Calculated properties

At the r2SCAN+rVV10 level, a neutral vacant iron site (Va(Fe)) (site 2 of 2) in FeNi2 in P-62m, #189 (periodic cell with 27 atoms) shows a density of states within about 0.4 eV of the Fermi level of 0.777 states/eV per atom, a spin polarisation near the Fermi level of -65.12 %, a net spin moment of the cell of 35.85 μB and a largest spin moment on one atom of 3.228 μB. At the HSE06 level, Pt8V in I4/mmm, #139 shows a density of states within about 0.4 eV of the Fermi level of 0.751 states/eV per atom. At the HSE06 level, NaCl-type AmP shows a density of states within about 0.4 eV of the Fermi level of 0.911 states/eV per atom, a spin polarisation near the Fermi level of 90.17 % and a largest spin moment on one atom of 5.952 μB. According to PBEsol, fluorine substituting for oxygen (F(O)) (2-fold site) in CdO6PtRh2 in Cmmm, #65 (sublattice concentration 1/24) has a density of states within about 0.4 eV of the Fermi level of 0.609 states/eV per atom. At the PBEsol level, neutral vanadium on the nickel site (site 5 of 5) in MnNi14V in P4/mmm, #123 (periodic cell with 32 atoms) shows a density of states within about 0.4 eV of the Fermi level of 1.384 states/eV per atom, a spin polarisation near the Fermi level of -8.87 %, a net spin moment of the cell of 10.21 μB and a largest spin moment on one atom of 2.819 μB. At the r2SCAN+rVV10 level, Ru substituting for Fe in FePd6In in P4/mmm (1 in 4) shows a density of states within about 0.4 eV of the Fermi level of 0.646 states/eV per atom, a spin polarisation near the Fermi level of -18.68 %, a net spin moment of the cell of 17.11 μB and a largest spin moment on one atom of 3.618 μB. According to HSE06, aluminum substituting for indium (Al(In)) in InPt4Sr in F-43m, #216 (sublattice concentration 1/4) has a density of states within about 0.4 eV of the Fermi level of 0.314 states/eV per atom. According to OFR2, a neutral vacant ruthenium site (Va(Ru)) in PtRu in R-3m, #166 (periodic cell with 32 atoms) has a density of states within about 0.4 eV of the Fermi level of 1.307 states/eV per atom. According to MS-B86bl, Ni2PdSi3 in P4mm, #99 has a density of states within about 0.4 eV of the Fermi level of 0.293 states/eV per atom. At the r2SCAN level, Fe3PtNi12 in Pmmm shows a density of states within about 0.4 eV of the Fermi level of 0.769 states/eV per atom, a spin polarisation near the Fermi level of -61.82 % and a largest spin moment on one atom of 3.191 μB. At the TM level, niobium substituting for aluminum (Nb(Al)) (site 3 of 5) in Al3Ti in I4/mmm, #139 (doped with 4.17% niobium) shows a density of states within about 0.4 eV of the Fermi level of 0.426 states/eV per atom. According to r2SCAN, BHf3Se3 in P21/m, #11 has a density of states within about 0.4 eV of the Fermi level of 0.226 states/eV per atom. According to HSE12, a neutral vacant tin site (Va(Sn)) (site 5 of 6) in Ge3SiSn3 in Cm, #8 (periodic cell with 42 atoms) has a density of states within about 0.4 eV of the Fermi level of 0.139 states/eV per atom. According to HSE06, gallium substituting for silicon (Ga(Si)) in B2 FeSi (sublattice concentration 1/16) has a density of states within about 0.4 eV of the Fermi level of 0.069 states/eV per atom. At the HSE06 level, AgCu2La8 in C2/m, #12 shows a density of states within about 0.4 eV of the Fermi level of 0.827 states/eV per atom. According to OFR2, Ti6TaIn5 in Cmmm has a density of states within about 0.4 eV of the Fermi level of 0.924 states/eV per atom. According to PBEsol, molybdenum substituting for tantalum (Mo(Ta)) in C14 Co2Ta in P63/mmc, #194 (sublattice concentration 1/12) has a density of states within about 0.4 eV of the Fermi level of 1.429 states/eV per atom, a net spin moment of the cell of 0.000 μB and a largest spin moment on one atom of 0.000 μB. According to HSE06, a neutral vacant silicon site (Va(Si)) (5-fold site) in GeLa2Pt4Si3 in P-4m2, #115 (periodic cell with 30 atoms) has a density of states within about 0.4 eV of the Fermi level of 0.393 states/eV per atom. At the HSE03 level, Ag3Hg in Pm-3m, #221 shows a density of states within about 0.4 eV of the Fermi level of 0.239 states/eV per atom. At the r2SCAN level, manganese substituting for hafnium (Mn(Hf)) in HfPd4Pt3 in C2/m, #12 (sublattice concentration 1/4) shows a density of states within about 0.4 eV of the Fermi level of 0.857 states/eV per atom, a spin polarisation near the Fermi level of -0.74 %, a net spin moment of the cell of 5.546 μB and a largest spin moment on one atom of 4.271 μB. At the r2SCAN+rVV10 level, As substituting for Te (site 8 of 8) in W2TiMoTe8 in P3m1 (1 in 24) shows a density of states within about 0.4 eV of the Fermi level of 0.316 states/eV per atom. At the OFR2 level, a neutral Ru vacancy (site 2 of 3) in Sc4Ru3Pd in P4/mmm (32-atom cell) shows a density of states within about 0.4 eV of the Fermi level of 0.509 states/eV per atom. At the r2SCAN level, Ag substituting for Fe (site 3 of 4) in Fe9CoPt2 in P4/mmm (1 in 18) shows a density of states within about 0.4 eV of the Fermi level of 0.546 states/eV per atom, a spin polarisation near the Fermi level of -53.75 %, a net spin moment of the cell of 53.52 μB and a largest spin moment on one atom of 3.082 μB. At the MGGAC level, AlCe3CoS7 in P63, #173 shows a density of states within about 0.4 eV of the Fermi level of 0.411 states/eV per atom, a spin polarisation near the Fermi level of 72.41 % and a largest spin moment on one atom of 2.238 μB.